First-principles data

| compound | system | method | solute-to-nearest-Cu distance for the Ta solute [Å] | QTAIM charge of the Ta solute [e] | atomic volume of the Ta solute (Voronoi) [Å³] |
|---|---|---|---|---|---|
| Ta-doped Σ13 (431)[1̄11] symmetric tilt grain boundary in fcc Cu | lowest-energy site, one solute atom per 0.98 nm² | r2SCAN meta-GGA | 2.57 | 1.24 | 14.4 |